α-quartz O2Si [P3_221, No. 154], magnesium-on-silicon substitution (Mg_Si), charge -1, spin 1/2, about C1 symmetry, nucleus: O with 1 Si at 1.65 Å and 1 Mg at 2.01 Å, with the most spin by DFT-HSE06 (remark: HSE06, which gave the structure, may spread the hole too far) -> l = 1 component of the spin population in the atom's PAW sphere 0.601 electrons
monoclinic HfO2 [P2_1/c, No. 14], vacancy–aluminum defect pair (Vac_O–Al_Hf), charge 0, spin 1/2, on the O site with 3 Hf at a mean 2.08 Å, about C1 symmetry, nucleus: O with 3 Hf at 2.05 to 2.13 Å, 4.51 Å from the atom with the most spin by DFT-HSE06 -> l = 1 component of the spin population in the atom's PAW sphere 0.017 electrons